Al₄IrY in No. 51
functional: r²SCAN
interband ε2 at 0.5 eV: 17
interband ε2 at 0.75 eV: 20
interband ε2 at 1 eV: 23
interband ε2 at 1.25 eV: 26
interband ε2 at 1.5 eV: 33
interband ε2 at 2 eV: 32

FeRu₂Si in No. 123
functional: r²SCAN
interband ε2 at 0.5 eV: 17
interband ε2 at 0.75 eV: 22
interband ε2 at 1 eV: 19
interband ε2 at 1.25 eV: 16
interband ε2 at 1.5 eV: 22
interband ε2 at 2 eV: 27

rocksalt PrAs
functional: r²SCAN+rVV10
interband ε2 at 0.5 eV: 5.2
interband ε2 at 0.75 eV: 12
interband ε2 at 1 eV: 12
interband ε2 at 1.25 eV: 12
interband ε2 at 1.5 eV: 11
interband ε2 at 2 eV: 8.9

Al₂Pd₃Mg in No. 123
functional: r²SCAN
interband ε2 at 0.5 eV: 38
interband ε2 at 0.75 eV: 28
interband ε2 at 1 eV: 24
interband ε2 at 1.25 eV: 9.1
interband ε2 at 1.5 eV: 4.9
interband ε2 at 2 eV: 3.5

Cu3Zn2Ga in Cmmm
functional: r²SCAN
interband ε2 at 0.5 eV: 31
interband ε2 at 0.75 eV: 13
interband ε2 at 1 eV: 5.0
interband ε2 at 1.25 eV: 6.0
interband ε2 at 1.5 eV: 8.5
interband ε2 at 2 eV: 13

ZnVLa₂N in No. 123
functional: r²SCAN
interband ε2 at 0.5 eV: 46
interband ε2 at 0.75 eV: 31
interband ε2 at 1 eV: 21
interband ε2 at 1.25 eV: 28
interband ε2 at 1.5 eV: 21
interband ε2 at 2 eV: 19

AuPd₂Sr₅ in No. 140
functional: r²SCAN
interband ε2 at 0.5 eV: 51
interband ε2 at 0.75 eV: 31
interband ε2 at 1 eV: 25
interband ε2 at 1.25 eV: 19
interband ε2 at 1.5 eV: 17
interband ε2 at 2 eV: 12

Sn₂Au₈Cu in No. 71
functional: r²SCAN
interband ε2 at 0.5 eV: 97
interband ε2 at 0.75 eV: 68
interband ε2 at 1 eV: 56
interband ε2 at 1.25 eV: 38
interband ε2 at 1.5 eV: 26
interband ε2 at 2 eV: 15